* Hf$_2$Bi (#129): DFT (r2SCAN) shear modulus 24 GPa, Young's modulus 61 GPa
* Al$_{15}$V$_3$W$_{22}$O$_{96}$ (#1): DFT (r2SCAN) heat of formation -2.57 eV per atom
* K$_2$Na$_{13}$ (#136), (001) surface: DFT (r2SCAN) surface energy 0.21 J m⁻²
* LiMg$_6$GaTe$_8$ (#216): r²SCAN+rVV10 average volume per atom 32.4 A^3/atom
* MnTa$_3$S$_6$ (#193): r²SCAN+rVV10 heat of formation -1.29 eV per atom
* Sr$_{23}$CePoTe$_7$O$_{48}$ (#1): r²SCANh heat of formation -2.54 eV per atom
* Mn$_2$Co$_2$NiRhSn$_2$ (#115), neutral Co monovacancy (V$_{Co}$), Co-rich conditions: DFT (r2SCAN) E$_{form}$ 0.41 eV
* NiCu$_4$Ge (#129): DFT (r2SCAN) shear modulus 50 GPa, Young's modulus 136 GPa